Simulation summary

Q: What does r2SCAN+rVV10 give for Y4RhTe2Se (P2/m, #10)?
A: The EFG tensor eigenvalue V_zz for Rh is -9.38 ×10²¹ V/m², the Rh quadrupolar asymmetry parameter η_Q is 0.18, the EFG tensor eigenvalue V_zz for Se is -2.06 ×10²¹ V/m² and the Se quadrupolar asymmetry parameter η_Q is 0.17.

Task: estimate the r2SCAN+rVV10 result for Fr2Mg3S4 (Ibam).
Answer: EFG tensor eigenvalue V_zz for Fr 7.83 ×10²¹ V/m², Fr quadrupolar asymmetry parameter η_Q 0.45, EFG tensor eigenvalue V_zz for S 1.24 ×10²¹ V/m², S quadrupolar asymmetry parameter η_Q 0.93, S quadrupolar coupling constant C_Q (absolute value) 2.08 MHz and highest S NQR frequency 1.18 MHz